Calculated properties

| formula | space group | system | method | result |
|---|---|---|---|---|
| BeZn6S4Te3 | Cm | Cu_{Zn} center (site 3 of 6), 1 out of 12 | DFT-PBEsol | calculated width of the largest electronic gap close to EF 0.802 eV; calculated gap between the highest occupied and lowest unoccupied levels 0.000 eV |
| cubic perovskite SrSiO3 | - | - | WC | calculated width of the largest electronic gap close to EF 2.915 eV; calculated gap between the highest occupied and lowest unoccupied levels 2.915 eV |
| La2ZrO5 | Cmcm | neutral Li interstitial, 32-atom cell | DFT-HSE06 | calculated width of the largest electronic gap close to EF 4.659 eV; calculated gap between the highest occupied and lowest unoccupied levels 0.000 eV |
| CdInAlSe4 | I-4 | Cl substituting for Se, 1 in 20 | DFT-HSE06 | calculated width of the largest electronic gap close to EF 1.638 eV; calculated gap between the highest occupied and lowest unoccupied levels 0.200 eV; largest single-site spin moment (m_max) 0.294 μ_B |